| compound | system | functional | remark | result |
|---|---|---|---|---|
| O vacancy with extra NH, near the a-La2O3/a-SiO2 interface | 1.8 Å from interface 1 on the amorphous La2O3 side | TASK | one site in one model; a metastable level in HSE06; the passivant doesn't stay bonded at the defect; includes a wider rearrangement of the stack; an unsure charge correction; the same calculation in HSE06 missed its lab check | transition level above valence band of amorphous La2O3 (+6/+5) 1.89 eV; transition level above valence band of amorphous La2O3 (+4/+3) 1.97 eV; transition level above valence band of amorphous La2O3 (+3/+2) 1.47 eV; transition level above valence band of amorphous La2O3 (+2/+1) 2.25 eV |
| O vacancy near the amorphous La2O3/amorphous HfO2 interface | d = 3.5 Å from interface 1 into a-La2O3, local coordination 4 × La | HSE06 | one site in one model; a metastable level; the glass itself may hold the carrier; the defect moves or rebonds away from this site; includes a wider rearrangement of the stack; not converged with the cell's size; a lower structure may be missing; this method missed its lab check | transition level above valence band of amorphous La2O3 (+2/+1) 4.31 eV; transition level below conduction band of amorphous La2O3 (+2/+1) 0.41 eV; transition level above valence band of amorphous HfO2 (+2/+1) 5.01 eV; transition level below conduction band of amorphous HfO2 (+2/+1) 0.54 eV |